{"formula": "galena (lead sulphide)", "sg": "Fm-3m", "case": "uniaxially strained by +3% along [110], zero transverse strain", "xc": "DFT-PBEsol", "energy relative to the unstrained cell [meV/atom]": 6.658, "uniaxial stress, positive in tension [GPa]": 2.791}